Within DFT-PBEsol, B substituting for Ga in Sc2GaAlN4 (Pm) (1 in 4) is found to have a substitutional energy of 0.7 eV.
Within HISS, the monoclinic Mn3Ga2Al2 (100) surface (C2/m, monoclinic) (film 4.0 angstroms in thickness) is found to have a work function Φ of 4.4 eV.
Within DFT-r2SCAN, an Ag-for-Pt substitution (AgPt) in tetragonal Ti2RhPtCu2Al2 (P-4m2, tetragonal) (1/4 substitution) is found to have a substitutional energy of 2.4 eV.
A Mn-for-Sb substitution (MnSb) in hexagonal Sc4SbS3 (P63/mmc, hexagonal) (1/6 substitution) was studied in r2SCAN+rVV10 (remark: doubtful: it includes the strain energy of another functional's geometry), where its substitutional energy equals 2.8 eV.